First-principles data

InGa3O6 (R3), neutral Ga vacancy (site 1 of 3), 40-atom cell | B3LYP | computed widest gap in the density of states around E_F 1.601 eV | computed energy separation between the highest filled and lowest empty states 1.564 eV | total magnetic moment per cell 3 Bohr magnetons | largest atomic spin magnetic moment 0.543 Bohr magnetons; vs experimental value: (In0.25Ga0.75)2O3 (alloy): band gap = 4.55 eV (film)